Calculated properties

| compound | case | theory | remark | result |
|---|---|---|---|---|
| Co(CH2CHCH)(CO)3 adsorbed on Al/Co-terminated CoAl(110) | - | rev-vdW-DF2 | the program warned about an electronic state; some starts fell apart, so it may be short-lived | sum of net atomic Bader charges over the adsorbate -1.89 e; change in work function due to adsorption of one adsorbate per 1.6 nm² 0.24 eV; maximum harmonic vibrational wavenumber of the adsorbate 3020 1/cm |
| CH3C(CH3)OH adsorbed on Mo(110) | - | rev-vdW-DF2 | - | sum of net atomic Bader charges over the adsorbate -0.52 e; change in work function due to adsorption of one adsorbate per 1.12 nm² -0.78 eV; maximum harmonic vibrational wavenumber of the adsorbate 3405 1/cm |
| CHNH2 adsorbed on Rh(111) | - | rev-vdW-DF2 | - | sum of net atomic Bader charges over the adsorbate -0.08 e; change in work function due to adsorption of one adsorbate per 1.01 nm² -0.84 eV; maximum harmonic vibrational wavenumber of the adsorbate 3377 1/cm |
| CF<sub>2</sub> on mono-Cl-terminated Ge(100)-(2×1), both dimer atoms carrying one Cl each | molecular adsorption, coverage 0.78 nm⁻² | r²SCAN+rVV10 | distant slab atoms move, so it may depend on the cell's size; at best metastable, as a reacted form is lower in r2SCAN+rVV10; a bond of the surface opens | adsorbate charge state from Bader charge analysis (net charge, electron gain negative) -0.73 e; adsorbate-induced shift of the vacuum level -0.23 eV |
| adsorbed SiHCl on Co/Si-terminated CoSi(100) | - | rev-vdW-DF2 | - | sum of net atomic Bader charges over the adsorbate 0.02 e; change in work function due to adsorption of one adsorbate per 1.17 nm² 0.07 eV; maximum harmonic vibrational wavenumber of the adsorbate 2078 1/cm |
| CCHCHCC on the (211) surface of iridium | - | rev-vdW-DF2 | - | sum of net atomic Bader charges over the adsorbate -0.82 e; change in work function due to adsorption of one adsorbate per 1.09 nm² -0.60 eV; maximum harmonic vibrational wavenumber of the adsorbate 3108 1/cm |
| Pt(MeCp)Me3 adsorbed on hydroxylated monoclinic HfO2(-111), with 2.3 terminal OH and 2.3 bridging OH per nm² | molecular adsorption, coverage 0.76 nm⁻² | r²SCAN+rVV10 | - | adsorbate charge state from Bader charge analysis (net charge, electron gain negative) 0.04 e; adsorbate-induced shift of the vacuum level -0.58 eV |
| TiBr<sub>4</sub> on an initially clean (110) surface of RuAl | molecular adsorption, coverage 1.00 nm⁻² | r²SCAN+rVV10 | partly dissociated, with a bond stretched by over 18%; at best metastable, as a reacted form is lower in r2SCAN+rVV10 | adsorbate charge state from Bader charge analysis (net charge, electron gain negative) -0.78 e; ΔWF on adsorption 0.04 eV |
| Ni(iPr-amd) adsorbed on Si-terminated NiSi2(111) | iPr-amd: N,N'-diisopropylacetamidinate | rev-vdW-DF2 | - | sum of net atomic Bader charges over the adsorbate -0.77 e; change in work function due to adsorption of one adsorbate per 1.54 nm² -0.97 eV; maximum harmonic vibrational wavenumber of the adsorbate 3156 1/cm |
| Ru(PF<sub>3</sub>)* on P-precovered Ru(0001), 5.9 P nm⁻² | lateral cell area: 1.02 nm² | rev-vdW-DF2 | the surface itself rearranges | sum of net atomic Bader charges over the adsorbate 0.11 e; adsorption-induced work function shift Δφ -0.01 eV; maximum harmonic vibrational wavenumber of the adsorbate 837 1/cm |
| GaMe3 adsorbed on amorphous SiO2 with 2.1 OSiMe3 and 2.1 OH per nm² | molecular adsorption, coverage 0.69 nm⁻² | r²SCAN+rVV10 | distant slab atoms move, so it may depend on the cell's size; one small patch, and a learned potential made the glass; the surface is metastable, as it has a lower form | adsorbate charge state from Bader charge analysis (net charge, electron gain negative) -0.03 e; adsorbate-induced shift of the vacuum level 0.24 eV |
| CH2C(CH2)NH adsorbed on Si-terminated CoSi2(111) | - | rev-vdW-DF2 | - | sum of net atomic Bader charges over the adsorbate -1.18 e; change in work function due to adsorption of one adsorbate per 1.12 nm² -0.64 eV; maximum harmonic vibrational wavenumber of the adsorbate 3345 1/cm |
| Ru(EtCp)2 adsorbed on bare Cu2O(111) | molecular adsorption, coverage 0.81 nm⁻² | r²SCAN+rVV10 | the surface is metastable, as it has a lower form | adsorbate charge state from Bader charge analysis (net charge, electron gain negative) 0.05 e; adsorbate-induced shift of the vacuum level -1.14 eV |
| cyclo[CCHCHCHCH] adsorbed on Ni/Si-terminated NiSi(111) precovered with 13.0 Si per nm² | 1.16 nm² cell | rev-vdW-DF2 | - | sum of net atomic Bader charges over the adsorbate -1.28 e; adsorption-induced work function shift Δφ -0.24 eV; maximum harmonic vibrational wavenumber of the adsorbate 3126 1/cm |
| MoO<sub>2</sub>Cl<sub>2</sub> on the clean wurtzite ZnO(10-10) surface | molecular adsorption, coverage 0.75 nm⁻² | r²SCAN+rVV10 | partly dissociated, with a bond stretched by over 18%; at best metastable, as a reacted form is lower in r2SCAN+rVV10 | adsorbate charge state from Bader charge analysis (net charge, electron gain negative) -0.21 e; adsorbate-induced shift of the vacuum level 0.50 eV |
| HfCl<sub>4</sub> adsorbed on fluorinated anatase TiO<sub>2</sub>(101), with 5.2 terminal F and 5.2 bridging F per nm² | molecular adsorption, coverage 0.86 nm⁻² | r²SCAN+rVV10 | - | adsorbate charge state from Bader charge analysis (net charge, electron gain negative) 0.03 e; adsorbate-induced shift of the vacuum level 0.62 eV |
| EtSH adsorbed on TiN(111), with a full layer of O in the places of the next N, and H on one O in three | molecular adsorption, coverage 1.08 nm⁻² | r²SCAN+rVV10 | an idealized termination | adsorbate charge state from Bader charge analysis (net charge, electron gain negative) 0.05 e; ΔWF on adsorption 0.09 eV |
| SiMe2Cl2 adsorbed on hydroxylated α-Al2O3(0001), with 15.3 bridging OH per nm² | molecular adsorption, coverage 0.73 nm⁻² | r²SCAN+rVV10 | - | adsorbate charge state from Bader charge analysis (net charge, electron gain negative) 0.00 e; adsorbate-induced shift of the vacuum level 0.42 eV |
| CCC adsorbate on Al<sub>3</sub>Ti(110), Al-terminated | - | rev-vdW-DF2 | - | sum of net atomic Bader charges over the adsorbate -2.99 e; change in work function due to adsorption of one adsorbate per 1.4 nm² 0.07 eV; maximum harmonic vibrational wavenumber of the adsorbate 1740 1/cm |
| CH<sub>3</sub>CH<sub>2</sub>CH<sub>2</sub> on the (111) surface of platinum | - | rev-vdW-DF2 | - | sum of net atomic Bader charges over the adsorbate 0.08 e; change in work function due to adsorption of one adsorbate per 1.29 nm² -0.53 eV; maximum harmonic vibrational wavenumber of the adsorbate 3018 1/cm |
| pyrrole adsorbed on diamond(100)-(2×1), with one H on each dimer atom | coverage 0.99 per nm², intact | r²SCAN+rVV10 | - | adsorbate charge state from Bader charge analysis (net charge, electron gain negative) 0.01 e; adsorbate-induced shift of the vacuum level 0.01 eV |
| Mo(NH)(CO)<sub>3</sub> adsorbed on the Mo/N-terminated (001) surface of β-Mo<sub>2</sub>N | - | rev-vdW-DF2 | - | sum of net atomic Bader charges over the adsorbate -1.99 e; change in work function due to adsorption of one adsorbate per 1.08 nm² 0.73 eV; maximum harmonic vibrational wavenumber of the adsorbate 3363 1/cm |
| Si<sub>3</sub>H<sub>8</sub> adsorption complex on clean Cu(111) | molecular adsorption, coverage 1.14 nm⁻² | r²SCAN+rVV10 | partly dissociated, with a bond stretched by over 18%; some Bader basins are ill defined | adsorbate charge state from Bader charge analysis (net charge, electron gain negative) 0.04 e |
| octafluorocyclobutane adsorbed on W(110), with half a layer of O in threefold hollows (2×1) | molecular adsorption, coverage 0.88 nm⁻² | r²SCAN+rVV10 | - | adsorbate charge state from Bader charge analysis (net charge, electron gain negative) -0.04 e; ΔWF on adsorption -0.06 eV |
| AlMe3 adsorbed on AlN(10-10), with one OH on each top Al and one H on each top N | molecular adsorption, coverage 1.08 nm⁻² | r²SCAN+rVV10 | the surface is metastable, as it has a lower form | adsorbate charge state from Bader charge analysis (net charge, electron gain negative) 0.02 e; adsorbate-induced shift of the vacuum level 0.83 eV |
| SiMe3Cl adsorbed on bare Co(0001) | coverage 1.19 per nm², intact | r²SCAN+rVV10 | at best metastable, as a reacted form is lower in r2SCAN+rVV10 | adsorbate charge state from Bader charge analysis (net charge, electron gain negative) -0.02 e; ΔWF on adsorption -1.36 eV; absolute value of the Hirshfeld magnetic moment on the adsorbate 0.05 Bohr magnetons |
| Hf(NMe2)4 adsorbed on bare NiAl(110) | molecular adsorption, coverage 1.08 nm⁻² | r²SCAN+rVV10 | - | adsorbate charge state from Bader charge analysis (net charge, electron gain negative) -0.49 e; ΔWF on adsorption -1.44 eV |
| adsorbed CCCC on Al/Rh-terminated RhAl(110) | - | rev-vdW-DF2 | - | sum of net atomic Bader charges over the adsorbate -1.68 e; change in work function due to adsorption of one adsorbate per 1.01 nm² 0.03 eV; maximum harmonic vibrational wavenumber of the adsorbate 1756 1/cm |
| CH<sub>3</sub>N(CH<sub>3</sub>)NH adsorbed on the N-terminated (10-11) surface of ε-TaN | - | rev-vdW-DF2 | - | sum of net atomic Bader charges over the adsorbate -0.56 e; change in work function due to adsorption of one adsorbate per 1.12 nm² -0.92 eV; maximum harmonic vibrational wavenumber of the adsorbate 3275 1/cm |